Computed values

- triclinic O24RuSr8Zr7 [No. 2], (001) surface plane: DFT-r2SCAN surface formation energy 1.23 J m⁻²
- Ni2Co3O8 [C2/m], (11-1) surface: DFT-r2SCAN surface formation energy 1.16 J m⁻²